First-principles data

gas-phase ion-pair formation e⁻ + Me2O → CH2OMe⁺ + H⁻ + e⁻, parent molecule: dimethyl ether by PBE0-D3(BJ)//ωB97X-D3(BJ) (remark: not checked against measurements) => 0 K thermochemical limit for the reaction 10.43 eV
amorphous indium gallium zinc oxide with an atomic ratio of In:Ga:Zn = 1:1:2, O atom (neighbours Ga at 1.92 Å (which has 4 O), Zn at 1.97 Å (4 O), Zn at 1.99 Å (4 O), Zn at 2.05 Å (4 O); 2.48 Å from the defect) at an O vacancy (charge +2; the missing O was bonded to 1 In and 3 Zn; nearest metals Zn at 2.0 Å, Zn at 2.0 Å, Zn at 2.3 Å, In at 2.4 Å and In at 3.3 Å) by HSE06 on r2SCAN geometries (remark: such values missed their lab check; a learned potential made the glass; includes a lasting rearrangement of the glass) => C_Q(¹⁷O) 2.13 MHz, η (EFG) 0.86
pristine NiAl(110), Ti atom (bonded to 4 Cl, and to Ni of the surface) of intact adsorbed TiCl4, adsorbate coverage of 1.08 per nm² by r2SCAN on r2SCAN+rVV10 geometries => ground-state QTAIM charge of Ti 1.70 e, q$_{Bader}$(Ti) with the core hole (hole charge included) 1.33 e, gain in QTAIM electron population of the adsorbate due to the core hole (exaggerates the charge transfer) 1.27
otherwise clean 2×1 surface of fully strained Si$_{0.5}$Ge$_{0.5}$(001) on Si, in-plane strain −2.0%, reaction Cl* + H* → HCl(g) (recombinative desorption) at neighbouring atoms of two dimers in one row (Ge-Cl and Ge-H), slab model with a 2.36 nm² lateral cell by rev-vdW-DF2//r2SCAN+rVV10 (remark: not checked against measurements; one random arrangement of the alloy) => energy change of reaction, final state = separated products 1.43 eV, reaction energy ΔE before by-product desorption, products adsorbed 1.02 eV, desorption energy of the gaseous product 0.41 eV
amorphous indium gallium zinc oxide with an atomic ratio of In:Ga:Zn = 3:1:1, O atom (bonded to 2 In and 1 Ga; 2.52 Å from the defect) at an O vacancy holding one H (charge -1; as H on metal; the missing O was bonded to 2 In and 1 Zn; nearest metals Ga at 1.1 Å, Zn at 1.8 Å, Zn at 2.0 Å, In at 3.3 Å and Zn at 3.4 Å) by r²SCAN (remark: such values missed their lab check; a learned potential made the glass; it may ionize in a larger cell; metals trap two of the electrons, and in HSE06 such forms are almost never as stable as charge +1) => C_Q(¹⁷O) 5.24 MHz, η (EFG) 0.62
alpha-tin monoxide (space group No. 129), Ga substituting for Sn by DD-RSH-CAM => shortest Ga–O separation, defect charge +1 1.90 Å, off-centre displacement of the Ga atom at charge +1 0.63 Å, shortest Ga–O separation, defect charge 0 2.02 Å, off-centre displacement of the Ga atom at charge 0 0.29 Å, shortest Ga–O separation, defect charge -1 2.20 Å, off-centre displacement of the Ga atom at charge -1 0.01 Å
wurtzite Al$_{0.67}$Sc$_{0.33}$N(0001) film sandwiched between Ti-terminated TiN(111) electrodes under short-circuit conditions, 6 cation planes in the film, cation-ordered with zigzag chains of the minority species, lattice mismatch taken up by straining the rock-salt TiN, sharp-interface monodomain model by r2SCAN+rVV10 (remark: not checked against measurements) => minimum principal strain of the electrode matched to the film (tensile positive) -5.6 %, principal strain ε$_{max}$ of the electrode constrained to the film lattice (negative if compressive) -5.1 %
am-SiO$_2$ with a surface concentration of 4.1 Si-CH$_3$ moieties per nm², C atom (in a molecule with no bond to the surface; bonded to H and 2 C; one of 5 alike) of intact adsorbed SiPh(OMe)3, adsorbate coverage of 0.69 per nm² by HSE06 ΔSCF on r2SCAN+rVV10 geometries (remark: not checked against measurements; one small patch, and a learned potential made the glass) => core-level C 1s binding-energy shift (relative to C bonded to H and 2 C in gaseous SiPh(OMe)3, 1.39 and 1.39 Å from its heavy neighbours) -1.09 eV